Computed values

r2SCAN+U run on Cs2NaCeF6 [Fm-3m] finished: bulk modulus = 36 GPa
r²SCAN run on Tm3Lu3AuBi2 [P-62m, no. 189] finished: bulk modulus = 67 GPa
r²SCAN run on Pr2BeMnO6 [R-3, no. 148] finished: bulk modulus = 191 GPa
r2SCAN+rVV10 run on CaCuP [P63/mmc] finished: bulk modulus = 83 GPa
r²SCAN run on Li6AlMoO7F [F-43m, no. 216] finished: bulk modulus = 172 GPa
r²SCAN run on BaGe2P2 [P42mc, no. 105] finished: bulk modulus = 54 GPa
r²SCAN run on RhPt3Zn4 [I4/mmm, no. 139] finished: bulk modulus = 199 GPa
r²SCAN run on U3O8 [P-62m, no. 189] finished: bulk modulus = 175 GPa
r²SCAN run on BaCe2EuO6 [Pmc21] finished: bulk modulus = 122 GPa
r²SCAN run on BaSrTc2O6 [P4/mmm] finished: bulk modulus = 186 GPa
r²SCAN run on Hf3Re3B2As [P-6, no. 174] finished: bulk modulus = 243 GPa
r²SCAN run on WReAl2 [Pmma, no. 51] finished: bulk modulus = 218 GPa
r²SCAN run on Heusler Co2ZrSn finished: bulk modulus = 162 GPa
GGA-PBE run on RbNaS [P4/nmm] finished: bulk modulus = 22 GPa
r²SCAN run on MnPd2 [Immm, no. 71] finished: bulk modulus = 151 GPa
r2SCAN+rVV10 run on gamma-Sr2GeSe4 finished: bulk modulus = 34 GPa